{"compound": "amorphous InGaZnO4", "system": "Ga atom (bonded to 5 O; 2.33 Å from the defect) at interstitial H (charge -1; as a hydroxyl; nearest metals Ga at 2.3 Å, In at 2.8 Å, In at 2.9 Å, In at 3.2 Å and In at 3.3 Å)", "method": "DFT (r2SCAN)", "remark": "not checked against measurements; a learned potential made the glass; it may ionize in a larger cell; metals trap two of the electrons, and in HSE06 such forms are almost never as stable as charge +1; without the cell's charged background, about 0.2 eV higher per unit of positive charge; with the core hole its sign may differ", "initial-state ΔBE(Ga 1s) vs. the Ga mean in the defect-free film [eV]": 0.08, "initial-state Ga 1s core-level binding energy shift relative to the same atom in the defect-free structure [eV]": 0.06}
{"compound": "amorphous In-Ga-Zn oxide (In:Ga:Zn = 1:3:6)", "system": "Ga atom (with a share of the trapped electrons; neighbours O at 1.88, 1.93 and 1.97 Å; nearest metal Zn at 2.97 Å; 1.75 Å from the defect) at an O vacancy (charge 0; the missing O was bonded to 1 In, 1 Ga and 1 Zn; nearest metals Ga at 1.7 Å, In at 1.8 Å, Zn at 2.5 Å, Zn at 3.3 Å and Zn at 3.5 Å)", "method": "DFT (r2SCAN)", "remark": "not checked against measurements; a learned potential made the glass; with the core hole its sign may differ", "initial-state ΔBE(Ga 1s) vs. the Ga mean in the defect-free film [eV]": 0.37, "initial-state Ga 1s core-level binding energy shift relative to the same atom in the defect-free structure [eV]": 0.09}
{"compound": "amorphous form of Ga2O3", "system": "Ga atom (neighbours O at 1.88, 1.91, 1.94, 1.95 and 1.96 Å; nearest metal Ga at 2.83 Å; 2.47 Å from the defect) at interstitial H (charge +1; as a hydroxyl; nearest metals Ga at 2.4 Å, Ga at 2.5 Å, Ga at 3.0 Å, Ga at 3.3 Å and Ga at 3.4 Å)", "method": "DFT (r2SCAN)", "remark": "not checked against measurements; a learned potential made the glass; without the cell's charged background, about 0.2 eV higher per unit of positive charge; with the core hole its sign may differ", "initial-state ΔBE(Ga 1s) vs. the Ga mean in the defect-free film [eV]": 0.33, "initial-state Ga 1s core-level binding energy shift relative to the same atom in the defect-free structure [eV]": 0.47}
{"compound": "amorphous 3:1:1 indium-gallium-zinc oxide", "system": "Ga atom (bonded to 5 O; 3.92 Å from the defect) at an O vacancy (charge 0; the missing O was bonded to 2 In and 1 Zn; nearest metals In at 1.7 Å, Zn at 1.8 Å, In at 1.9 Å, In at 3.3 Å and Zn at 3.3 Å)", "method": "DFT (r2SCAN)", "remark": "not checked against measurements; a learned potential made the glass; it may ionize in a larger cell; includes a lasting rearrangement of the glass; with the core hole its sign may differ", "initial-state ΔBE(Ga 1s) vs. the Ga mean in the defect-free film [eV]": -0.10, "initial-state Ga 1s core-level binding energy shift relative to the same atom in the defect-free structure [eV]": -0.11}
{"compound": "amorphous In-Ga-Zn oxide (In:Ga:Zn = 1:3:2)", "system": "Ga atom (with a share of the trapped electrons; neighbours O at 1.83, 1.97 and 2.02 Å; nearest metal In at 2.64 Å; 2.2 Å from the defect) at an O vacancy holding one H (charge -1; as H on metal; the missing O was bonded to 1 In and 3 Ga; nearest metals Ga at 1.8 Å, Ga at 2.2 Å, In at 2.2 Å, Ga at 2.4 Å and Ga at 3.0 Å)", "method": "DFT (r2SCAN)", "remark": "not checked against measurements; a learned potential made the glass; metals trap two of the electrons, and in HSE06 such forms are almost never as stable as charge +1; includes a lasting rearrangement of the glass; without the cell's charged background, about 0.2 eV higher per unit of positive charge; with the core hole its sign may differ", "initial-state ΔBE(Ga 1s) vs. the Ga mean in the defect-free film [eV]": 0.10, "initial-state Ga 1s core-level binding energy shift relative to the same atom in the defect-free structure [eV]": 0.15}
{"compound": "amorphous 4:2:3 indium-gallium-zinc oxide", "system": "Ga atom (bonded to 5 O; 3.73 Å from the defect) at an O vacancy holding one H (charge +1; as H on metal; the missing O was bonded to 3 In; nearest metals In at 2.1 Å, In at 2.2 Å, In at 2.4 Å, In at 3.1 Å and In at 3.2 Å)", "method": "DFT (r2SCAN)", "remark": "not checked against measurements; a learned potential made the glass; without the cell's charged background, about 0.2 eV higher per unit of positive charge; with the core hole its sign may differ", "initial-state ΔBE(Ga 1s) vs. the Ga mean in the defect-free film [eV]": 0.04, "initial-state Ga 1s core-level binding energy shift relative to the same atom in the defect-free structure [eV]": 0.10}
{"compound": "amorphous 2:3:1 indium-gallium-zinc oxide", "system": "Ga atom (bonded to 4 O; 2.63 Å from the defect) at interstitial H (charge -1; as a hydroxyl; nearest metals Zn at 2.5 Å, Ga at 2.6 Å, In at 2.8 Å, In at 2.9 Å and In at 3.0 Å)", "method": "DFT (r2SCAN)", "remark": "not checked against measurements; a learned potential made the glass; metals trap two of the electrons, and in HSE06 such forms are almost never as stable as charge +1; includes a lasting rearrangement of the glass; without the cell's charged background, about 0.2 eV higher per unit of positive charge; with the core hole its sign may differ", "initial-state ΔBE(Ga 1s) vs. the Ga mean in the defect-free film [eV]": -0.21, "initial-state Ga 1s core-level binding energy shift relative to the same atom in the defect-free structure [eV]": 0.08}
{"compound": "amorphous gallium zinc oxide with an atomic Ga:Zn ratio of 1:5", "system": "Ga atom (bonded to 4 O; 2.92 Å from the defect) at interstitial H (charge -1; as H on metal; nearest metals Zn at 1.6 Å, Zn at 1.8 Å, Zn at 2.6 Å, Ga at 2.9 Å and Zn at 3.2 Å)", "method": "DFT (r2SCAN)", "remark": "not checked against measurements; a learned potential made the glass; usually not the lowest form at this charge; without the cell's charged background, about 0.2 eV higher per unit of positive charge; with the core hole its sign may differ", "initial-state ΔBE(Ga 1s) vs. the Ga mean in the defect-free film [eV]": -0.08, "initial-state Ga 1s core-level binding energy shift relative to the same atom in the defect-free structure [eV]": -0.10}
{"compound": "amorphous gallium zinc oxide with an atomic Ga:Zn ratio of 5:1", "system": "Ga atom (bonded to 4 O; to 5 O without the defect; 3.00 Å from the defect) at interstitial H (charge -1; as H on metal; nearest metals Ga at 1.6 Å, Ga at 2.5 Å, Ga at 2.8 Å, Ga at 3.0 Å and Ga at 3.3 Å)", "method": "DFT (r2SCAN)", "remark": "not checked against measurements; a learned potential made the glass; usually not the lowest form at this charge; without the cell's charged background, about 0.2 eV higher per unit of positive charge; with the core hole its sign may differ", "initial-state ΔBE(Ga 1s) vs. the Ga mean in the defect-free film [eV]": -0.10, "initial-state Ga 1s core-level binding energy shift relative to the same atom in the defect-free structure [eV]": 0.14}
{"compound": "amorphous 1:4:1 indium-gallium-zinc oxide", "system": "Ga atom (bonded to 6 O; to 5 O without the defect; 3.87 Å from the defect) at an O vacancy holding one H (charge -1; as H on metal; the missing O was bonded to 1 In and 2 Ga; nearest metals Ga at 1.7 Å, In at 1.8 Å, Ga at 2.3 Å, Ga at 3.2 Å and Ga at 3.3 Å)", "method": "DFT (r2SCAN)", "remark": "not checked against measurements; a learned potential made the glass; metals trap two of the electrons, and in HSE06 such forms are almost never as stable as charge +1; without the cell's charged background, about 0.2 eV higher per unit of positive charge; with the core hole its sign may differ", "initial-state ΔBE(Ga 1s) vs. the Ga mean in the defect-free film [eV]": 0.02, "initial-state Ga 1s core-level binding energy shift relative to the same atom in the defect-free structure [eV]": 0.17}
{"compound": "amorphous 2:1:1 indium-gallium-zinc oxide", "system": "Ga atom (neighbours O at 1.86, 1.87, 1.91, 1.92 and 2.18 Å; nearest metal Zn at 2.85 Å; 2.5 Å from the defect) at interstitial H (charge +1; as a hydroxyl; nearest metals Zn at 2.4 Å, Ga at 2.5 Å, In at 2.6 Å, In at 2.7 Å and In at 2.7 Å)", "method": "DFT (r2SCAN)", "remark": "not checked against measurements; a learned potential made the glass; without the cell's charged background, about 0.2 eV higher per unit of positive charge; with the core hole its sign may differ", "initial-state ΔBE(Ga 1s) vs. the Ga mean in the defect-free film [eV]": 0.14, "initial-state Ga 1s core-level binding energy shift relative to the same atom in the defect-free structure [eV]": 0.37}
{"compound": "amorphous indium gallium oxide with an atomic In:Ga ratio of 1:2", "system": "Ga atom (bonded to 4 O; 3.31 Å from the defect) at an O vacancy holding two H (charge +2; as one H on metal and a hydroxyl; the missing O was bonded to 4 Ga; nearest metals Ga at 1.8 Å, Ga at 2.0 Å, Ga at 2.2 Å, Ga at 2.2 Å and Ga at 3.3 Å)", "method": "DFT (r2SCAN)", "remark": "not checked against measurements; a learned potential made the glass; without the cell's charged background, about 0.2 eV higher per unit of positive charge; with the core hole its sign may differ", "initial-state ΔBE(Ga 1s) vs. the Ga mean in the defect-free film [eV]": -0.15, "initial-state Ga 1s core-level binding energy shift relative to the same atom in the defect-free structure [eV]": -0.19}
{"compound": "amorphous 1:1:2 indium-gallium-zinc oxide", "system": "Ga atom (bonded to 4 O; 3.21 Å from the defect) at interstitial H (charge -1; as H on metal; nearest metals Ga at 1.6 Å, Zn at 1.9 Å, Zn at 2.3 Å, In at 3.0 Å and Zn at 3.2 Å)", "method": "DFT (r2SCAN)", "remark": "not checked against measurements; a learned potential made the glass; usually not the lowest form at this charge; includes a lasting rearrangement of the glass; without the cell's charged background, about 0.2 eV higher per unit of positive charge; with the core hole its sign may differ", "initial-state ΔBE(Ga 1s) vs. the Ga mean in the defect-free film [eV]": 0.03, "initial-state Ga 1s core-level binding energy shift relative to the same atom in the defect-free structure [eV]": -0.09}